Computed values

When the gas-phase dissociation CClBr2 → CClBr + Br is calculated with ωB97M-V//ωB97X-D3(BJ) (remark: not checked against measurements), the bond dissociation energy (BDE) at 0 K is 2.17 eV.
When the gas-phase dissociation GeMe(NMe2) → Ge(NMe2) + CH3 is calculated with ωB97M-V//ωB97X-D3(BJ) (remark: not checked against measurements), the bond dissociation energy (BDE) at 0 K is 2.72 eV.
When the gas-phase dissociation TiCpH → TiCp + H is calculated with ωB97M-V//ωB97X-D3(BJ) (remark: not checked against measurements; a ground state's spin is unsure), the bond dissociation energy (BDE) at 0 K is 3.26 eV.
When BCl(PH3) → BCl + PH3 (gas phase) is calculated with CCSD(T)//ωB97X-D3(BJ) (remark: not checked against measurements; a ground state's spin is unsure; the neutral has a lower form), the bond dissociation energy (BDE) at 0 K is 0.00 eV.
We ran PBE0-D3(BJ)//ωB97X-D3(BJ) on the gas-phase dissociation SnMe(NMe2) → SnMe + NMe2 (remark: not checked against measurements) and found that its bond dissociation energy (BDE) at 0 K is 2.61 eV.
We ran r²SCAN-D4//ωB97X-D3(BJ) on the gas-phase dissociation PHMe → PMe + H (remark: not checked against measurements) and found that its bond dissociation energy (BDE) at 0 K is 3.15 eV.
We ran ωB97M-V//ωB97X-D3(BJ) on the reaction CHF=CH(g) → CHFC(g) + H(g) (parent molecule: 2-fluorovinyl radical) (remark: not checked against measurements) and found that its bond dissociation energy (BDE) at 0 K is 3.95 eV.
We ran r²SCAN-D4//ωB97X-D3(BJ) on the gas-phase dissociation ZrCl2(NEt2) → ZrCl2 + NEt2 (remark: not checked against measurements) and found that its bond dissociation energy (BDE) at 0 K is 3.94 eV.
We ran PBE0-D3(BJ)//ωB97X-D3(BJ) on the gas-phase dissociation SiCl3(NHMe) → SiCl3 + NHMe (remark: not checked against measurements) and found that its bond dissociation energy (BDE) at 0 K is 4.22 eV.
When the gas-phase dissociation AsO2Br → AsO2 + Br is calculated with PBE0-D3(BJ)//ωB97X-D3(BJ) (remark: not checked against measurements), the bond dissociation energy (BDE) at 0 K is 2.12 eV.
We ran r²SCAN-D4//ωB97X-D3(BJ) on the gas-phase dissociation Te(iPr)F → TeF + iPr (remark: not checked against measurements) and found that its bond dissociation energy (BDE) at 0 K is 1.96 eV.
When the gas-phase dissociation AlMe(SiMe3) → AlMe + SiMe3 is calculated with r²SCAN-D4//ωB97X-D3(BJ) (remark: not checked against measurements), the bond dissociation energy (BDE) at 0 K is 1.56 eV.
We ran r²SCAN-D4//ωB97X-D3(BJ) on the gas-phase dissociation SiHFBr2 → SiFBr2 + H (remark: not checked against measurements) and found that its bond dissociation energy (BDE) at 0 K is 3.67 eV.
We ran CCSD(T)//ωB97X-D3(BJ) on the vapor-phase elimination of atomic Cl from SiHFClBr to give SiHFBr (remark: not checked against measurements) and found that its bond dissociation energy (BDE) at 0 K is 4.82 eV.
When the vapor-phase elimination of atomic Cl from HfClBr3 to give HfBr3 is calculated with r²SCAN-D4//ωB97X-D3(BJ) (remark: not checked against measurements), the bond dissociation energy (BDE) at 0 K is 5.24 eV.
We ran PBE0-D3(BJ)//ωB97X-D3(BJ) on Ru(CO)3(NH3) → Ru(CO)2(NH3) + CO (gas phase) (remark: not checked against measurements) and found that its bond dissociation energy (BDE) at 0 K is 1.82 eV.